First-principles data

At the r²SCAN+rVV10 level, trisilylamine adsorbed on bare monoclinic HfO2(-111) (coverage 0.76 per nm², intact) (remark: at best metastable, as a reacted form is lower in r2SCAN+rVV10) shows a minimum N-Hf distance between adsorbate N and surface Hf of 2.43 Å, a minimum H-Hf distance between adsorbate H and surface Hf of 2.12 Å, a minimum Si-O distance between adsorbate Si and surface O of 1.67 Å, a maximum change in Si–H bond length upon adsorption of 0.244 Å and a maximum change in Si–N bond length upon adsorption of 0.151 Å.